{"compound": "Pd5Ni", "space_group": "R32", "method": "PBEsol", "bulk elastic modulus [GPa]": 202}